Simulation summary

r2SCAN ΔSCF on r2SCAN+rVV10 geometries run on clean (0001) surface of β-Si3N4, N atom (in C6H14NSi; bonded to 2 C and Si) of reacted SiH3(NiPr2) (split into C6H14NSi (on N and Si), H (on Si) and 2 × H (on N)), coverage 0.67 per nm² (remark: its lab check passed, but had no case like this; the surface is metastable, as it has a lower form; other products may be lower) finished: core-level N 1s binding energy (from the vacuum level of the adsorbate-free surface, calibrated to one measured line) = 403.42 eV, core-level N 1s binding-energy shift (relative to the substrate's own line) = 0.78 eV, initial-state part of the N 1s shift (relative to the substrate's own line) = 0.39 eV, final-state (screening) part of the N 1s shift (relative to the substrate's own line) = 0.39 eV
HSE06 ΔSCF on r2SCAN+rVV10 geometries run on (10-10) surface of AlN with one NH2 group bound to each outermost aluminum atom and one hydrogen atom to each outermost nitrogen atom, N atom (in C4H13N2Si; bonded to 2 C and Si; accepting an H bond from N; one of 2 alike) of the adsorbed product of the step N-H* + SiH(NMe2)3 → N-SiH(NMe2)2* + HNMe2, coverage 1.08 per nm² (remark: its lab check passed, but had no case like this; the product may have lower forms) finished: core-level N 1s binding energy (from the vacuum level of the adsorbate-free surface, calibrated to one measured line) = 402.68 eV, core-level N 1s binding-energy shift (relative to the substrate's own line) = 1.74 eV
HSE06 ΔSCF on r2SCAN+rVV10 geometries run on α-quartz SiO2(10-10) with 7.6 vicinal ≡Si-OH per nm², N atom (in C2H8N, which has no bond to the surface; bonded to 2 H and 2 C; donating 2 H bonds to O) of reacted HNMe2 (turned into C2H8N (with H from the slab, with no bond to the surface)), coverage 0.76 per nm² (remark: its lab check passed, but had no case like this; other products may be lower) finished: core-level N 1s binding energy (from the vacuum level of the adsorbate-free surface, calibrated to one measured line) = 407.16 eV
PBEsol ΔSCF on r2SCAN+rVV10 geometries run on bare, unpassivated (-111) surface of the monoclinic polymorph of ZrO2, N atom (bonded to 3 H, and to Zr of the surface; donating an H bond to O) of intact adsorbed NH3, coverage 0.75 per nm² (remark: its lab check passed, but had no case like this) finished: core-level N 1s binding energy (from the vacuum level of the adsorbate-free surface, calibrated to one measured line) = 405.42 eV
PBEsol ΔSCF on r2SCAN+rVV10 geometries run on bare, unpassivated (-111) surface of the monoclinic polymorph of HfO2, N atom (in C8H24N4Ta; bonded to 2 C and Ta, and to Hf of the surface; one of 2 alike) of the adsorbed product of the step Ta(NMe2)5 → Ta(NMe2)4* + NMe2*, coverage 0.76 per nm² (remark: its lab check passed, but had no case like this; the product may have lower forms) finished: core-level N 1s binding energy (from the vacuum level of the adsorbate-free surface, calibrated to one measured line) = 403.62 eV